According to r2SCAN, ZrB2 on Cd2SeTe(001) has an interface energy E_int of 1.21 J/m2.

According to r2SCAN, c-BN(110) with a TiC overlayer has an interface energy E_int of 2.50 J/m2.

According to r2SCAN, α-Ga2O3(0001) with a TiNi2Ga overlayer has an interface energy E_int of -0.47 J/m2.

At the r2SCAN level, 4H-SiC(0001) with a Ni2P overlayer shows an interface energy E_int of 1.41 J/m2.